{"formula": "thermal atomic layer deposition of CoSi2 from Co(CO)3(NO), followed by SiH4 and then H2, on the Si-terminated CoSi2(111) surface", "case": "doses: 10 Pa for 2 s then 100 Pa for 10 s then 100 Pa for 10 s, with 5 s purges", "xc": "a mean-field microkinetic model on optB88-vdW//rev-vdW-DF2 (worse than guessing on published processes)", "remark": "this model missed its lab check; the model has no sink for the precursor's carbon, so any that stays limits growth; saturation is unsure, as dense layers rebuild the surface; no growth of CoSi2, with solid Si3N4 favoured; that may be false, as this functional puts deposition too far uphill", "net Co growth per cycle (200 °C) [atoms/nm²]": 0.0072, "net Si growth per cycle (200 °C) [atoms/nm²]": 0.014}
{"formula": "thermal ALD of cobalt films on Co(0001) from Co(CO)3(NO), with CH3CH2OH as the second reactant", "case": "doses: 10 Pa for 2 s then 100 Pa for 10 s, with 5 s purges", "xc": "a mean-field microkinetic model on RPBE//rev-vdW-DF2 (worse than guessing on published processes)", "remark": "this model missed its lab check; the model has no sink for the precursor's carbon, so any that stays limits growth; no growth of Co; that may be false, as this functional puts deposition too far uphill", "net Co growth per cycle (100 °C) [atoms/nm²]": 0.00, "net Co growth per cycle (200 °C) [atoms/nm²]": 0.12}